DFT results

[r2SCAN, against HSE06's band edges] H-type lanthanum disilicate [No. 2], fluorine substituting for oxygen: F defect level depth (deepest level) = 1.89 eV, EA − EV = 4.95 eV